First-principles data

Within DD-PBE0 on HSE06 geometries, a complex of zinc-site copper and interstitial hydrogen (Cu_Zn–Hᵢ) in wurtzite zinc(II) oxide [P6₃mc] (charge +1, spin 1/2, about Cs symmetry, nucleus: Zn with 4 O at 1.96 to 2.02 Å, 3.04 Å from the atom with the most spin, mean of 2 alike) (remark: the isotropic part lacks core polarization) is found to have an isotropic ⁶⁷Zn hyperfine coupling a of -2.25 MHz and an axial ⁶⁷Zn hyperfine coupling b (A∥ = a + 2b) of -0.23 MHz.